DFT results

Pca21 Sr:HfO₂ (6.25% Sr on the cation sublattice, 3.12% compensating V_O on the O sublattice, dopants filling adjacent (001) cation planes in sequence) (σ = 0, Hf₃₀Sr₂O₆₂ simulation cell, monodomain, direction 1 = longest axis, direction 3 = +P defined from the fluorite structure) was studied in DFT (LDA) (remark: not checked against measurements), where its piezoelectric coefficient e33 equals -1.55 C m⁻², its piezoelectric coefficient e31 equals -0.89 C m⁻², its piezoelectric coefficient e32 equals -2.27 C m⁻², its piezoelectric coefficient e15 equals -0.02 C m⁻² and its piezoelectric coefficient e24 equals 0.60 C m⁻². polar Pca2₁ ZrO₂ containing Y on 12.5% of cation sites together with compensating O-site vacancies on 3.12% of O sites (fully relaxed, one Zr₂₈Y₄O₆₂ special quasirandom structure (SQS), single-domain, x_1 along the long axis and x_3 along P, with P referenced to fluorite) was studied in DFT-r2SCAN (remark: not checked against measurements; a more distorted form of the stress-free polar phase is lower), where its piezoelectric coefficient e33 equals -0.84 C m⁻², its piezoelectric coefficient e31 equals -0.59 C m⁻², its piezoelectric coefficient e32 equals -1.20 C m⁻², its piezoelectric coefficient e15 equals -0.02 C m⁻² and its piezoelectric coefficient e24 equals 0.76 C m⁻². polar Pca2₁ ZrO₂ containing Sc on 6.25% of cation sites together with compensating O-site vacancies on 1.56% of O sites (film orientation (001), biaxial strain 0%, alloy model: one Zr₃₀Sc₂O₆₃ SQS, domain state: single, tensor axes: 1 = long axis, 3 = P direction from the fluorite reference) was studied in DFT (LDA) (remark: not checked against measurements), where its piezoelectric coefficient e33 equals -1.57 C m⁻², its piezoelectric coefficient e31 equals -0.88 C m⁻², its piezoelectric coefficient e32 equals -1.57 C m⁻², its piezoelectric coefficient e15 equals -0.13 C m⁻² and its piezoelectric coefficient e24 equals 0.77 C m⁻². Within r2SCAN+rVV10, Pca2₁ Hf₀.₅Zr₀.₅O₂ with 6.25% Ti on the cation sites (film orientation (111), biaxial strain +2%, alloy model: one Hf₁₅Zr₁₅Ti₂O₆₄ SQS, domain state: single, tensor axes: 1 = long axis, 3 = P direction from the fluorite reference) (remark: not checked against measurements) is found to have a piezoelectric coefficient e33 of -1.91 C m⁻², a piezoelectric coefficient e31 of -3.48 C m⁻², a piezoelectric coefficient e32 of -2.30 C m⁻², a piezoelectric coefficient e15 of -0.64 C m⁻² and a piezoelectric coefficient e24 of 0.62 C m⁻². Within DFT (LDA), wurtzite GaN with La on 8.33% of the cation sites (stress-free, one quasi-random Ga44La4N48 cell, single domain) (remark: not checked against measurements) is found to have a piezoelectric coefficient e33 of 0.99 C m⁻², a piezoelectric coefficient e31 of -0.53 C m⁻², a piezoelectric coefficient e15 of -0.40 C m⁻² and an effective piezoelectric stress coefficient e31,f of a clamped film of -0.84 C m⁻². Within r2SCAN+rVV10, polar Pca2₁ Hf₀.₅Zr₀.₅O₂ containing Sc on 6.25% of cation sites together with compensating O-site vacancies on 1.56% of O sites (film orientation (001), biaxial strain +3%, alloy model: one Hf₁₅Zr₁₅Sc₂O₆₃ SQS, domain state: single, tensor axes: 1 = long axis, 3 = P direction from the fluorite reference) (remark: not checked against measurements) is found to have a piezoelectric coefficient e33 of -2.29 C m⁻², a piezoelectric coefficient e31 of -3.56 C m⁻², a piezoelectric coefficient e32 of -2.12 C m⁻², a piezoelectric coefficient e15 of -0.69 C m⁻² and a piezoelectric coefficient e24 of 0.34 C m⁻². Within r2SCAN+rVV10, polar Pca2₁ ZrO₂ with cation-site fractions of 6.25% Y and 6.25% Ta (film orientation (001), biaxial strain 0%, alloy model: one Zr₂₈Y₂Ta₂O₆₄ SQS, domain state: single, tensor axes: 1 = long axis, 3 = P direction from the fluorite reference) (remark: not checked against measurements) is found to have a piezoelectric coefficient e33 of -1.69 C m⁻², a piezoelectric coefficient e31 of -1.74 C m⁻², a piezoelectric coefficient e32 of -1.86 C m⁻², a piezoelectric coefficient e15 of -0.24 C m⁻² and a piezoelectric coefficient e24 of 0.76 C m⁻². polar Pca2₁ ZrO₂ containing Ca on 3.12% of cation sites together with compensating O-site vacancies on 1.56% of O sites (film orientation (001), biaxial strain -1%, alloy model: one Zr₃₁CaO₆₃ SQS, domain state: single, tensor axes: 1 = long axis, 3 = P direction from the fluorite reference) was studied in DFT-PBEsol (remark: not checked against measurements), where its piezoelectric coefficient e33 equals -1.08 C m⁻², its piezoelectric coefficient e31 equals -0.79 C m⁻², its piezoelectric coefficient e32 equals -1.75 C m⁻², its piezoelectric coefficient e15 equals -0.10 C m⁻² and its piezoelectric coefficient e24 equals 0.79 C m⁻². Within DFT-HSE06, wurtzite ZnO with Al on 8.33% of the cation sites and compensating vacancies on 4.17% of the cation sites (stress-free, one quasi-random Zn42Al4O48 cell, single domain) (remark: not checked against measurements) is found to have a piezoelectric coefficient e33 of 1.17 C m⁻², a piezoelectric coefficient e31 of -0.53 C m⁻², a piezoelectric coefficient e15 of -0.41 C m⁻² and an effective piezoelectric stress coefficient e31,f of a clamped film of -1.07 C m⁻². polar orthorhombic (Pca21) Hf0.75Zr0.25O2 with Ga on 6.25% of the cation sites and compensating vacancies on 1.56% of the O sites (stress-free, one quasi-random Hf23Zr7Ga2O63 cell, single domain, axis 1 the long one and 3 along the polarization as counted from fluorite) was studied in DFT-PBEsol (remark: not checked against measurements), where its piezoelectric coefficient e33 equals -1.24 C m⁻², its piezoelectric coefficient e31 equals -1.65 C m⁻², its piezoelectric coefficient e32 equals -1.51 C m⁻², its piezoelectric coefficient e15 equals -0.30 C m⁻² and its piezoelectric coefficient e24 equals 0.82 C m⁻². Within DFT-PBEsol, magnesium-doped wurtzite ZnO (66.7% of cation sites) ((0001) thin film under 0% biaxial strain, one quasirandom Mg₃₂Zn₁₆O₄₈ supercell, monodomain state) (remark: not checked against measurements) is found to have a piezoelectric coefficient e33 of 1.61 C m⁻², a piezoelectric coefficient e31 of -0.66 C m⁻², a piezoelectric coefficient e15 of -0.43 C m⁻² and an effective piezoelectric stress coefficient e31,f of a clamped film of -1.66 C m⁻². HfO₂ in the polar orthorhombic Pca2_1 phase ((011) film with εxx = εyy = +1% in the film plane, monodomain, index 1 for the long axis, index 3 for the polarization direction relative to fluorite) was studied in DFT-r2SCAN (remark: not checked against measurements), where its piezoelectric coefficient e33 equals -1.42 C m⁻², its piezoelectric coefficient e31 equals -2.44 C m⁻², its piezoelectric coefficient e32 equals -1.64 C m⁻², its piezoelectric coefficient e15 equals -0.45 C m⁻² and its piezoelectric coefficient e24 equals 0.57 C m⁻². Within DFT-r2SCAN, dysprosium-doped wurtzite AlN (4.17% of cation sites) (zero pressure, one Al₄₆Dy₂N₄₈ SQS, single-domain state) (remark: not checked against measurements) is found to have a piezoelectric coefficient e33 of 1.51 C m⁻², a piezoelectric coefficient e31 of -0.59 C m⁻², a piezoelectric coefficient e15 of -0.33 C m⁻² and an effective piezoelectric stress coefficient e31,f of a clamped film of -1.06 C m⁻². zirconium-doped wurtzite AlN (6.25% of the cation sites) with 2.08% compensating cation vacancies ((0001) thin film under +2% biaxial strain, one quasirandom Al₄₄Zr₃N₄₈ supercell, monodomain state) was studied in DFT-r2SCAN (remark: not checked against measurements), where its piezoelectric coefficient e33 equals 2.42 C m⁻², its piezoelectric coefficient e31 equals -0.48 C m⁻², its piezoelectric coefficient e15 equals -0.13 C m⁻² and its effective piezoelectric stress coefficient e31,f of a clamped film equals -1.45 C m⁻². polar orthorhombic (Pca21) HfO2 with Sn on 3.12% of the cation sites (stress-free, one quasi-random Hf31SnO64 cell, single domain, axis 1 the long one and 3 along the polarization as counted from fluorite) was studied in DFT-PBEsol (remark: not checked against measurements), where its piezoelectric coefficient e33 equals -1.43 C m⁻², its piezoelectric coefficient e31 equals -1.72 C m⁻², its piezoelectric coefficient e32 equals -1.44 C m⁻², its piezoelectric coefficient e15 equals -0.26 C m⁻² and its piezoelectric coefficient e24 equals 0.64 C m⁻². Within DFT-r2SCAN, AlN (wurtzite), Ca content 16.7% and Zr content 16.7% of cation sites ((0001) thin film under -1% biaxial strain, one quasirandom Al₃₂Ca₈Zr₈N₄₈ supercell, monodomain state) (remark: not checked against measurements) is found to have a piezoelectric coefficient e33 of 1.49 C m⁻², a piezoelectric coefficient e31 of -0.82 C m⁻², a piezoelectric coefficient e15 of -0.40 C m⁻² and an effective piezoelectric stress coefficient e31,f of a clamped film of -1.55 C m⁻².